At the PET-OMAD-S (machine-learned potential) level, a sheet of Sb2Te3 (+2% uniaxial strain in its plane, at right angles to a shortest lattice vector) shows an elastic strain energy of 0.649 meV atom⁻¹ and a uniaxial stress (tension positive) of 0.234 N/m.

At the MACE-MPA-0 (machine-learned potential) level, Ni7Si4 (P-6m2) (+1% biaxial strain in the (0001) plane, other dimensions held) shows an elastic strain energy of 3.439 meV atom⁻¹ and a half-trace of the in-plane stress tensor (compression negative) of 4.661 GPa.

According to GFN1-xTB (tight binding), orthorhombic ordered Sn₀.₄Ge₀.₃Si₀.₃ (Imm2) (+0.75% strain applied along the [001] axis) has an elastic strain energy of 0.201 meV atom⁻¹ and a uniaxial stress (+ tensile, − compressive) of 0.352 GPa.

According to MACE-MPA-0 (machine-learned potential), hexagonal ordered Sn₀.₅Si₀.₅O₂ (P6₃) (biaxial ε_∥ = -1%, (0001) plane) has an elastic strain energy of 0.596 meV atom⁻¹ and a half-trace of the in-plane stress tensor (compression negative) of -0.487 GPa.

At the PET-OMAD-S (machine-learned potential) level, gamma-WO₃ (sheared by +3.6% between the [010] and [100] axes) (remark: doubtful: the cells may differ in a second way, such as a distortion that only some of them made, so their differences needn't come from the stated change) shows an elastic strain energy of 5.295 meV atom⁻¹ and a τ_shear of 2.008 GPa.

At the GGA-PBE level, cubic K₂PtH₆ (Fm-3m) (biaxial ε_∥ = -1.2%, (110) plane) shows an elastic strain energy of 0.932 meV atom⁻¹ and a half-trace of the in-plane stress tensor (compression negative) of -0.397 GPa.

According to SevenNet-0 (machine-learned potential), tetragonal Ba₂SnTiO₆ (P4/mmm) (biaxial ε_∥ = -1.5%, (110) plane) has an elastic strain energy of 5.949 meV atom⁻¹ and a half-trace of the in-plane stress tensor (compression negative) of -4.688 GPa.

According to GFN1-xTB (tight binding), trigonal In₂GaN₃ (P3m1) (biaxial ε_∥ = -1.5%, (0001) plane) has an elastic strain energy of 3.561 meV atom⁻¹ and a half-trace of the in-plane stress tensor (compression negative) of -2.315 GPa.

At the SevenNet-0+D3(BJ) (machine-learned potential) level, orthorhombic ordered In₀.₅Al₀.₅As₀.₅Sb₀.₅ (Pmm2) ((100) in-plane biaxial strain of +1.5%, no out-of-plane cell relaxation) shows an elastic strain energy of 4.870 meV atom⁻¹ and a half-trace of the in-plane stress tensor (compression negative) of 1.751 GPa.

According to GGA-PBEsol, cubic Fe₇Co (Im-3m) (biaxial ε_∥ = +1.2%, (001) plane) (remark: doubtful) has an elastic strain energy of 2.954 meV atom⁻¹.

According to GFN1-xTB (tight binding), rock-salt AgCl (Fm-3m) (-1.5% biaxial strain in the (110) plane) has an elastic strain energy of 1.518 meV atom⁻¹ and a half-trace of the in-plane stress tensor (compression negative) of -0.762 GPa.

At the DFT-LDA level, hexagonal diamond Si (biaxial ε_∥ = +3%, (0001) plane) shows an elastic strain energy of 24.10 meV atom⁻¹ and a half-trace of the in-plane stress tensor (compression negative) of 6.147 GPa.